Simulation summary

| compound | space group | system | theory | remark | result |
|---|---|---|---|---|---|
| CuGe₂Bi₃ | Imm2 | - | PET-MAD-S 1.6 (machine-learned potential) | - | volume 31.2 Å³ per atom |
| NbAu₂ | P6/mmm | - | PBEsol+SOC | without LO-TO splitting | top optical phonon 179 cm⁻¹ |
| Ba2ZnTe2F2 | P-4m2 | - | HSE06 | - | lowest optical phonon at the zone centre (negative if imaginary) 61.23 cm⁻¹ |
| InGaAl₂Sb₂As₂ | Cm | uniaxial ε_[010] = +3.6%, ε_⊥ = 0 | M06-2X | - | calculated smallest direct gap 3.190 eV |